## trigonal tantalum tungsten molybdenum carbide TaWMo2C4 (P3m1), neutral vacancy on the Ta sublattice, 32-atom cell
r2SCAN results
electronic DOS in a window of about ±0.4 eV centered on the Fermi energy: 0.220 states/eV per atom

## (101)-oriented tetragonal intermetallic Sr2Ag surface (I4/mcm), 13.2 Å film
PBEsol results
electron work function: 2.60 eV

## orthorhombic chromium sulfide chloride (Pmmn)
r2SCAN+rVV10 results
volume per atom: 19.9 Å^3/atom

## (11-20)-oriented rhombohedral ordered In0.6Ga0.4P0.2Sb0.8 surface (R3m), 6.6 Å film
HSE06 results
computed smallest valence-to-conduction band gap at the same k-point: 0.983 eV

## LiO (Pnma)
SevenNet-l3i5 (machine-learned potential) results
ΔH_f: -1.39 eV per atom
expt.: Li2O2 (P63/mmc): formation enthalpy -634.3 kJ/mol (298.15 K)

## (110)-oriented cubic intermetallic Mn2RuSn surface (F-43m), 4.3 Å film
PBEsol+DMFT results
largest screened d-shell local moment in the paramagnetic phase: 3.791 μB
maximum equal-time d-shell moment: 3.906 μB

## (100)-oriented orthorhombic intermetallic Ca2CdBi2 surface (Cmc21), 7.1 Å film
LDA results
remark: doubtful: it includes the strain energy of another functional's geometry
surface energy σ: 0.85 J/m^2

## (11-20)-oriented rhombohedral strontium plutonium oxide SrPuO4 surface (R-3m), 5.8 Å film
PBEsol results
remark: doubtful
electron work function: 3.90 eV